| crystal | space group | system | method | remark | result |
|---|---|---|---|---|---|
| the gas-phase dissociative electron attachment e⁻ + B(OiPr)3 → B(OiPr)2 + OiPr⁻ | - | - | B2GP-PLYP-D3(BJ)//ωB97X-D3(BJ) | not checked against measurements | 0 K thermochemical limit for the reaction 4.05 eV |
| otherwise H-covered Si(110) | - | band of the umbrella of SiH3 bonded to Si (one mode per cell) at the reacting site after the step SiH3Cl(g) → SiH3* + Cl* (at two bonded surface atoms (bare Si and bare Si)), 1.3 nm² cell | rev-vdW-DF2 | not checked against measurements; the product may have lower forms | IR intensity per cell from the dynamic dipole normal to the surface 87 km/mol |
| the reaction cyclo[C(CH2CH3)CH2CHCHCHCH]* → PhEt* + H* on Mo(111) | - | PhEt: ethylbenzene | RPBE//rev-vdW-DF2 | not checked against measurements | reaction energy with each species adsorbed separately -0.31 eV |
| fluorine substituting for oxygen in amorphous indium gallium zinc oxide (In:Ga:Zn = 1:1:4) | - | at an O site originally bonded to Ga at 1.84 Å, Ga at 1.88 Å, Zn at 2.02 Å, Zn at 2.25 Å | HSE06 hybrid DFT | a learned potential made the glass; not checked against measurements; one site in one model; includes a lasting rearrangement of the glass | reaction energy ΔE for V_O (charge 0) + ½F<sub>2</sub> → filled site (charge +1) with E<sub>F</sub> at the conduction band minimum (negative if favourable) -4.40 eV; reaction energy ΔE for V_O (charge +2) + ½F<sub>2</sub> → filled site (charge +1) with E<sub>F</sub> at the conduction band minimum (negative if favourable) -4.67 eV |
| non-crystalline In–Ga–Zn oxide with [In]:[Ga]:[Zn] = 4:1:1 | - | In atom (neighbours O at 2.12, 2.12, 2.15, 2.30, 2.33 and 2.42 Å; nearest metal In at 3.18 Å; 2.7 Å from the defect) at interstitial H (charge +1; as a hydroxyl; nearest metals In at 2.6 Å, Zn at 2.6 Å, In at 2.7 Å, In at 2.8 Å and Ga at 3.2 Å) | HSE06 ΔSCF on r²SCAN geometries | not checked against measurements; a learned potential made the glass; without the cell's charged background, about 0.2 eV higher per unit of positive charge | XPS chemical shift ΔE<sub>b</sub> of the In 3d level relative to its mean in the defect-free film 0.54 eV |
| an isolated pair of neutral In and Pb atoms | - | lowest electronic state found, spin-unrestricted | scalar-relativistic Hartree-Fock | unlike r2SCAN's | number of unpaired electrons (n<sub>α</sub> − n<sub>β</sub>) at r = 2 Å 3 |
| wurtzite AlN with O on 6.25% of the anion sites and compensating vacancies on 2.08% of the cation sites | - | (0001) film at -1% biaxial strain, Al47N45O3 cell | r2SCAN meta-GGA | the same calculation in r2SCAN+rVV10 missed its lab check | electronic dielectric constant in the basal plane 4.05; ε<sub>∞</sub> parallel to c 4.25 |
| antipolar Pbca Hf<sub>0.5</sub>Zr<sub>0.5</sub>O<sub>2</sub> co-doped with 12.5% La and 6.25% Si on the cation sublattice and charge-compensated by 3.12% vacancies on the O sublattice | - | stress-free, one quasi-random Hf13Zr13La4Si2O62 cell | r²SCAN+rVV10 | not checked against measurements | shortest lattice parameter of the pseudocubic cell 5.071 Å; middle pseudocubic lattice parameter 5.145 Å; longest pseudocubic lattice constant 5.297 Å |
| W | Im-3m | free-standing 0.6 nm diameter [110] nanowire, 8 atoms per repeat, 300 K, current along the wire | RPBE on rescaled r²SCAN geometries | not checked against measurements | ballistic Landauer conductance at μ − E<sub>F</sub> = -0.2 eV 4.23 G₀; ballistic Landauer conductance at μ − E<sub>F</sub> = -0.1 eV 4.69 G₀; ballistic Landauer conductance at μ − E<sub>F</sub> = +0.1 eV 2.57 G₀; ballistic Landauer conductance at μ − E<sub>F</sub> = +0.2 eV 2.47 G₀ |
| prereaction complex for WCl<sub>5</sub>(g) + Si(OCH<sub>3</sub>)(OSiH<sub>3</sub>)<sub>3</sub>(g) → W(CH<sub>3</sub>O)Cl<sub>4</sub>(g) + SiCl(OSiH<sub>3</sub>)<sub>3</sub>(g) | - | doublet; second reactant: a molecular model of a methoxy group; surface modeled: silica | ωB97X-D3(BJ) | - | distance between the W and Cl atoms whose bond is broken in the reaction 2.34 Å; Mayer bond order of the W–Cl bond broken in the reaction 0.94; distance between the Si and O atoms whose bond is broken in the reaction 1.70 Å; Mayer bond order of the Si–O bond broken in the reaction 0.91; r(W–O) for the bond made in the reaction 2.21 Å; W-O MBO (bond formed on reaction) 0.32 |
| dehydrated amorphous SiO<sub>2</sub> with strained, exposed Si sites and 1.4 free OH/nm² | - | C atom (bonded to 3 H and C; C-C 1.48 Å) of intact adsorbed acetone, coverage 0.69 per nm² | r²SCAN+rVV10 | one small patch, and a learned potential made the glass; the surface is metastable, as it has a lower form; at best metastable, as a reacted form is lower | interatomic distance between bonded C and H atoms 1.09 Å; vertical position with respect to the top non-H surface atom prior to adsorption 2.2 Å |
| gas-phase dissociation Rh(Me-amd) → Rh + Me-amd | - | Me-amd: N,N'-dimethylacetamidinato | ωB97M-V//ωB97X-D3(BJ) | not checked against measurements; a ground state's spin is unsure; an atom's spin-orbit lowering may be too small | dissociation energy at 0 K 3.01 eV |
| Ti(0001)/Rh(111) interface (hcp/fcc) | - | listed from the bottom up, matched at 13:16 surface cells, strained by up to 0.8%, each crystal's close-packed rows turned from the last one's by 14° | PBEsol + Landauer transport | the same calculation in r2SCAN missed its lab check; an idealized interface; may not be converged | areal resistance 2.11 fΩ m²; mean probability of electron backscattering into the lower Ti for incidence from that side 53.1 %; 1 − T̄ for electrons incident from the upper Rh (T̄ = mean transmission probability) 85.2 %; Landauer conductance per unit cross-sectional area 0.3278 ×10¹⁵ S/m² |
| bare TiN(100) | - | reaction [C2H3O2]* + Mo(C6H6)2 → [C2H3O2]Mo(C6H6)* + C6H6 at a full inhibitor layer of acetic acid (bound by AcOH → C2H3O2* + ½ H2; 5.6 per nm²), less one molecule per cell,, 1.78 nm² cell | rev-vdW-DF2//r²SCAN+rVV10 | not checked against measurements; a structure isn't fully relaxed; its electronic state is in doubt | E(adsorbed products) − E(separated reactants) -0.95 eV |
| surface step AlH<sub>2</sub>(acac)* → AlH<sub>2</sub>* + acac* on the Ru(0001) surface | - | acac: acetylacetonate | r²SCAN+rVV10//rev-vdW-DF2 | the same calculation in rev-vdW-DF2 missed its lab check | reaction barrier measured from the adsorbed reactant 1.77 eV; E<sub>a</sub>,app (from the gas-phase reactant) -2.25 eV |
| InGaZnO<sub>4</sub> with an amorphous structure | - | Zn atom (bonded to 5 O; 2.29 Å from the defect) at interstitial H (charge +1; as a hydroxyl; nearest metals Zn at 2.3 Å, Ga at 2.5 Å, Zn at 2.6 Å, Ga at 2.7 Å and Zn at 3.4 Å) | r2SCAN meta-GGA | not checked against measurements; a learned potential made the glass; without the cell's charged background, about 0.2 eV higher per unit of positive charge; with the core hole its sign may differ | initial-state contribution to the Zn 1s binding energy shift from the average over Zn atoms in the defect-free film -0.08 eV; ΔE<sub>B</sub>(Zn 1s, initial state) with respect to the same site in the defect-free cell 0.52 eV |
| the gas-phase reaction Ru(CO)4(CNMe) → Ru(CO)4 + CNMe | - | CNMe: methyl isocyanide | a collision-limit estimate on r²SCAN-D4//PBE0-D3(BJ) | not checked against measurements | log10 of an upper bound on the high-pressure rate constant in s⁻¹ at 200 °C -1.1; log10 of an upper bound on the high-pressure rate constant in s⁻¹ at 300 °C 2.3; log10 of an upper bound on the high-pressure rate constant in s⁻¹ at 400 °C 4.6 |
| chlorine-passivated (2×1) reconstruction of the germanium (001) surface, outside the reaction site | - | reaction BH3(g) → BH2* + H* (dissociative adsorption) at the two atoms of one dimer (bare Ge and bare Ge), 2.56 nm² cell | HSE06-D3(BJ)//r²SCAN+rVV10 | not checked against measurements; other bonds change too | reaction energy ΔE, separated reactants → product -1.70 eV |
| polar orthorhombic (Pca21) Hf0.5Zr0.5O2 with Bi on 18.8% of the cation sites and compensating vacancies on 4.69% of the O sites | - | stress-free, one quasi-random Hf13Zr13Bi6O61 cell, uniform polarization reversal with the polar and spacer layers swapping roles | DFT (PBEsol) | not checked against measurements; includes an atom's hop to another site | barrier height for polarization switching 50.7 meV per formula unit; E<sub>reversed</sub> − E<sub>initial</sub> (dopants fixed in place) 40.8 meV per formula unit; spontaneous polarization P<sub>s</sub> (half the switched charge along c) 38.3 μC cm⁻² |
| ZrAu<sub>3</sub> | #59 | with the a axis shorter than b | LAK | not checked against measurements | spin-summed Fermi surface area 22.0 Å⁻²; Fermi velocity averaged over the Fermi surface 5.44 ×10⁵ m/s; DOS at E<sub>F</sub> 0.494 states/(eV atom) |
| non-crystalline In–Ga–Zn oxide with [In]:[Ga]:[Zn] = 1:1:2 | - | Zn atom (bonded to 4 O; 3.34 Å from the defect) at interstitial H (charge -1; as a hydroxyl; nearest metals Zn at 2.3 Å, Zn at 2.3 Å, Ga at 2.5 Å, Ga at 2.8 Å and In at 3.0 Å) | HSE06 on r²SCAN geometries | such values missed their lab check; a learned potential made the glass; metals trap two of the electrons, and in HSE06 such forms are almost never as stable as charge +1 | C_Q(⁶⁷Zn) 33.2 MHz |
| 4H-silicon carbide | - | C-on-Si antisite complexed with a C interstitial, 4H polytype, charge +2, Cs symmetry, local vibrational mode: the highest of 5, shared by the defect's C and C | r2SCAN meta-GGA | - | harmonic wavenumber 1427 1/cm; harmonic LVM frequency ω of the doubly ¹³C-labeled defect (both ¹²C replaced) 1372 1/cm |
| cyclo[CCHCHCHCH] adsorbed on Si-terminated CoSi2(111) precovered with 16.1 Si per nm² | - | 1.12 nm² cell | r²SCAN+rVV10//rev-vdW-DF2 | the same calculation in rev-vdW-DF2 missed its lab check on clean surfaces | E<sub>f</sub> (vs. CH<sub>4</sub>(g), H<sub>2</sub>(g)) 6.51 eV; change in adsorbate binding energy from the clean surface (positive = weakened, negative = strengthened) 0.26 eV |
| atomic O adsorbed on Ir(111) precovered with 1.2 (MeCp) per nm² | - | 1.61 nm² cell | rev-vdW-DF2 | this method missed its lab check on clean surfaces; the clean surface's cell may differ in width | change in adsorbate binding energy from the clean surface (positive = weakened, negative = strengthened) -0.01 eV |
| gaseous Hf(C8H8F3)2Cl2 (C8H8F3 has SMILES FC(F)(F)CC[c-]1cccc1) | - | from the crystal with space group C2/c, 2 formula units per primitive cell, hypothetical packing copied from the Zr analogue | rev-vdW-DF2 | - | molecular dipole moment 5.13 D; Hf-Cl bond length (avg.) 2.403 Å; Hf-C bond length (avg.) 2.507 Å |
| non-crystalline In–Ga–Zn oxide with [In]:[Ga]:[Zn] = 3:1:2 | - | In atom (bonded to 6 O; 3.89 Å from the defect) at interstitial H (charge -1; as H on metal; nearest metals In at 1.8 Å, In at 2.0 Å, In at 2.8 Å, In at 3.0 Å and In at 3.4 Å) | r2SCAN meta-GGA | such values missed their lab check, which had only other elements; a learned potential made the glass; usually not the lowest form at this charge; includes a lasting rearrangement of the glass | ¹¹⁵In NQCC (C_Q) 182 MHz; quadrupolar asymmetry parameter η<sub>Q</sub> 0.80 |
| gas-phase ion-pair formation e⁻ + SiHMeCl2 → SiMeCl2⁺ + H⁻ + e⁻ | - | - | ωB97M-V//ωB97X-D3(BJ) | not checked against measurements | 0 K thermochemical limit for the reaction 10.33 eV |
| encounter complex in the gas-phase protolytic reaction of MoO<sub>2</sub>F<sub>2</sub> with N<sub>2</sub>H<sub>4</sub> yielding MoO<sub>2</sub>(NH<sub>2</sub>NH)F and HF | - | singlet | PW6B95-D3(BJ)//ωB97X-D3(BJ) | not checked against measurements | 298 K enthalpy referenced to the isolated reactants -93.6 kJ mol⁻¹ |
| gas-phase dissociative ionization e⁻ + GaH3(thf) → GaH2(thf)⁺ + H + 2 e⁻ | - | thf: tetrahydrofuran | B2GP-PLYP-D3(BJ)//ωB97X-D3(BJ) | not checked against measurements | 0 K thermochemical limit for the reaction 8.60 eV |
| unsupported 8-cation-layer (110) slab cleaved from ferroelectric o-Hf<sub>0.5</sub>Zr<sub>0.5</sub>O<sub>2</sub> (Pca21) | - | polar axis c, Hf and Zr in alternate planes, with 3 × (O replaced by NH) on each face per 37 Å² cell | r²SCAN+rVV10 | not checked against measurements | tensile surface stress along the 5.06 Å in-plane lattice vector (compression negative) -3.69 N/m; surface stress perpendicular to the 5.06 Å cell edge (tensile positive) 1.92 N/m; absolute shear surface stress along the 5.06 Å lattice vector 0.02 N/m |
| V_O near the a-HfO<sub>2</sub>/a-InGaZnO<sub>4</sub> interface | - | 2.4 Å into the amorphous InGaZnO4 from interface 1, at a site bonded to 1 Ga + 2 In + 1 Zn | r2SCAN meta-GGA | one site in one model; shallow levels aren't counted; includes a wider rearrangement of the stack; a lower structure may be missing | charge state stable throughout the band gap of amorphous InGaZnO<sub>4</sub> 2 e |
| H<sub>3</sub>PO<sub>4</sub>-induced Si-F cleavage in Si(SiH<sub>3</sub>)<sub>3</sub>-F (halogen-etched Si cluster model, aqueous) | - | 3 further explicit waters, etchant at 1 mol/L, associative path | LC-ωPBE-D3(BJ)/SMD//B3LYP-D4 | this method missed its lab check; the change with temperature is unreliable | lg(k/s⁻¹) per bond from Eyring theory at 80 °C and c(etchant) = 1 mol/L 2.7; lg(k/s⁻¹) per bond from Eyring theory at 160 °C and c(etchant) = 1 mol/L 2.6 |